Simulation summary

Compound & Symmetry & System & Method & Remark & Result \\
\hline
L12 FeNi$_3$ & #221 & Ta$_{Ni}$, site fraction 1/24 & PBEsol+SOC & - & density of states within about 0.4 eV of the Fermi level 0.956 states/eV per atom; largest spin moment on one atom 2.848 μB; largest orbital moment on one atom, in size 0.064 μB \\
Ir$_4$BaGe$_6$ & #121 & V$_{Ge}^{×}$ (site 2 of 2), 33-atom simulation cell, with respect to the elemental phases & r²SCAN & doubtful & formation energy 0.88 eV \\
Pt$_5$S$_4$Se$_3$Te$_3$ & #1 & P$_{S}$ (site 4 of 4), site fraction 1/8 & rVV10 & - & density of states within about 0.4 eV of the Fermi level 0.288 states/eV per atom \\
Sc2CS & R-3m & neutral S vacancy, 28-atom cell, from the pure elements & GGA-PBEsol & - & formation energy 3.87 eV \\